First-principles data

r2SCAN+rVV10 gives CaSc5Bi6 (C2/m) a reflectance at a wavelength of 450 nm of 46 %, a reflectance at a wavelength of 550 nm of 45 %, a reflectance at a wavelength of 633 nm of 44 % and a reflectance at a wavelength of 650 nm of 44 %.
DFT-r2SCAN predicts that the 193Ir Mössbauer spectrum of Ir2Cd3H12 (P1) has an average isomer shift relative to Ir metal of 0.32 mm/s.
DFT-r2SCAN predicts that TaW2Si6 (C222) has a density of states at the Fermi level with spin-orbit coupling of 0.21 per eV per atom and an atomization energy per atom with SOC of 5.91 eV per atom.
r2SCAN+rVV10 gives TlBiCdBr6 (P-31c) a principal EFG component Vzz at the Cd site of -0.46 ×10²¹ V/m², a ηQ(Cd) of 0.00, a principal EFG component Vzz at the Br site of -20.1 ×10²¹ V/m², a ηQ(Br) of 0.55, a magnitude of e²qQ/h at the Br site of 150 MHz and a highest ν_NQR(Br) of 78.9 MHz.
DFT-r2SCAN gives V9Mn2 (C2/m) a stiffness coefficient c46 of -33.5 GPa.
DFT-r2SCAN predicts that ZrPdGa2 (Cmcm) has a magnitude of e²qQ/h at the Pd site of 77.1 MHz, a highest ν_NQR(Pd) of 22.9 MHz, a principal EFG component Vzz at the Ga site of 3.47 ×10²¹ V/m², a ηQ(Ga) of 0.44, a magnitude of e²qQ/h at the Ga site of 14.4 MHz and a highest ν_NQR(Ga) of 7.41 MHz.
DFT-r2SCAN gives the 99Ru Mössbauer spectrum of V5RuGa2 (P-4m2) a Ru isomer shift relative to Ru metal of -0.07 mm/s, a Ru quadrupole coupling constant of 0.79 mm/s, a principal EFG component Vzz at the Ru site of 10.3 ×10²¹ V/m² and a ηQ(Ru) of 0.00.
r2SCAN+rVV10 gives Pd2Br6Cl (C2/c) a nearest-neighbour bond length d(Pd–Br) of 2.45 angstrom and a nearest-neighbour bond length d(Br–Cl) of 2.60 angstrom.
DFT-r2SCAN gives Mg3Rh4Cu (Pmmm) a total magnetic moment per atom of 0.00 μ_B/atom.
DFT-r2SCAN predicts that La3Pd2Sn4 (C2/m) has a plasma energy of 2.45 eV, a root-mean-square Fermi velocity of 3.46 ×10⁵ m/s, a ρ·λ of 30.3 ×10⁻¹⁶ Ω m², a min. plasma freq. of 2.12 eV, a largest principal plasma frequency of 2.94 eV and a resistivity–mean free path product along the best axis of 21.7 ×10⁻¹⁶ Ω m².
DFT-r2SCAN predicts that RhPd8Zn2 (C2/m) has a Rh 4d projected DOS at the Fermi level (states/eV per Rh atom) of 2.00, a Pd 4d projected DOS at the Fermi level (states/eV per Pd atom) of 0.94 and a Zn 3d projected DOS at the Fermi level (states/eV per Zn atom) of 0.011.
r2SCAN+rVV10 gives NaTlIn2Br8 (R32) a m* of holes parallel to the (001) plane of 2.4 m₀ and a c-axis hole mass mh,c of 2.7 m₀.
r2SCAN+rVV10 predicts that CaEu2I6 (P-31m) has an average Bader volume of Ca of 15.0 Å³, an average Bader volume of Eu of 22.1 Å³ and an average Bader volume of I of 53.7 Å³.
DFT-r2SCAN predicts that La2Ag3AuAl4 (P-4m2) has a bare intraband plasma frequency ħω_p of 4.68 eV, a minimum Drude plasma frequency over polarization directions of 3.77 eV, a lowest plasmon energy ħω_pl of 11.84 eV, a plasmonic quality factor −ε1/ε2 at 633 nm of 0.19, a solar absorptance αs (opaque) of 38 % and a visible light transmittance of a 10 nm film of 31 %.
DFT-r2SCAN gives SrMg2V2O8 (I4_1cd) a B/G of 1.76, a vl of 6.43 km/s, a speed of sound (transverse waves) of 3.65 km/s, a Debye sound velocity vD of 4.06 km/s, a θ_Debye of 526 K and a theoretical minimum κL of 1.4 W/(m K).
DFT-r2SCAN gives Zr2IrZn (Amm2) a nearest-neighbour bond length d(Ir–Zn) of 2.72 angstrom and a nearest-neighbour bond length d(Zr–Ir) of 2.75 angstrom.